Calculations on Sr2Au4In2Al (I4/mmm) with r2SCAN yield a DOS at EF with SOC of 0.35 per eV per atom. Calculations on tetragonal CrPd9Sb2 (P4/mmm, #123) with r2SCAN yield a DOS at EF with SOC of 0.53 per eV per atom. Calculations on rhombohedral La6RuRh2Pt (R3, #146) with r2SCAN yield a DOS at EF with SOC of 0.49 per eV per atom and a cohesive energy Ec including the spin-orbit interaction of 5.14 eV/atom. Calculations on Au4GeBi5 (C2/m) with r²SCAN+rVV10 yield a DOS at EF with SOC of 0.46 per eV per atom. Calculations on cubic RaHg4F12 (Im-3m, #229) with r2SCAN yield a DOS at EF with SOC of 0.29 per eV per atom. Calculations on hexagonal Y3Rh2PdSn3 (P-62m, #189) with r2SCAN yield a DOS at EF with SOC of 0.39 per eV per atom. Calculations on TiTa3Co2 (Fmm2) with r2SCAN yield a DOS at EF with SOC of 0.84 per eV per atom and a cohesive energy Ec including the spin-orbit interaction of 6.25 eV/atom. With r²SCAN+rVV10, we obtain for monoclinic Sn6SbSe3S2 (C2/m, #12) a DOS at EF with SOC of 0.28 per eV per atom. Calculations on rhombohedral AcPa3O8 (R-3m, #166) with r2SCAN yield a DOS at EF with SOC of 0.40 per eV per atom. With r2SCAN, we obtain for rhombohedral Sc2HfZr4 (R3m, #160) a DOS at EF with SOC of 0.98 per eV per atom and a cohesive energy Ec including the spin-orbit interaction of 5.17 eV/atom. Calculations on hexagonal AcNiSb (P6_3/mmc, #194) with r²SCAN+rVV10 yield a DOS at EF with SOC of 0.34 per eV per atom. Calculations on tetragonal Y2RhAu3Ga4 (P-4m2, #115) with r2SCAN yield a DOS at EF with SOC of 0.42 per eV per atom. With r2SCAN, we obtain for La4Sn2O (P21/m) a DOS at EF with SOC of 0.38 per eV per atom. With r2SCAN, we obtain for Pd13Tl9 (P-3m1) a DOS at EF with SOC of 0.32 per eV per atom. With r2SCAN, we obtain for cubic W3Mn (Pm-3n, #223) a DOS at EF with SOC of 0.72 per eV per atom and a cohesive energy Ec including the spin-orbit interaction of 6.36 eV/atom. Calculations on tetragonal TaRh2Pd (P4/mmm, #123) with r2SCAN yield a DOS at EF with SOC of 0.81 per eV per atom. Calculations on Zr3RhIr2Zn3 (P-62m) with r2SCAN yield a DOS at EF with SOC of 0.80 per eV per atom and a cohesive energy Ec including the spin-orbit interaction of 5.08 eV/atom. With r2SCAN, we obtain for cubic BaIrGe (P2_13, #198) a DOS at EF with SOC of 0.67 per eV per atom. With r2SCAN, we obtain for tetragonal Mg5RhAu (P4/mmm, #123) a DOS at EF with SOC of 0.40 per eV per atom. With r²SCAN+U, we obtain for monoclinic FrMn2P6O18 (C2/m, #12) a DOS at EF with SOC of 0.10 per eV per atom. Calculations on orthorhombic TlFeHfS3 (Cmcm, #63) with r2SCAN yield a DOS at EF with SOC of 0.23 per eV per atom. Calculations on tetragonal Ti5Si2Bi (I4/mcm, #140) with r2SCAN yield a DOS at EF with SOC of 0.84 per eV per atom. With r²SCAN+rVV10, we obtain for orthorhombic NH4AuBr3 (Pmc2_1, #26) a DOS at EF with SOC of 0.06 per eV per atom. Calculations on monoclinic Ba6AsS2I3 (C2/m, #12) with r²SCAN+rVV10 yield a DOS at EF with SOC of 0.41 per eV per atom.